[r²SCAN, from the optical spectrum] tetragonal Ni5Mn2Ge (P4/mmm, No. 123): plasma energy of the free electrons = 4.80 eV
[r²SCAN, from the optical spectrum] orthorhombic WNbB (Cmcm, No. 63): plasma energy of the free electrons = 4.55 eV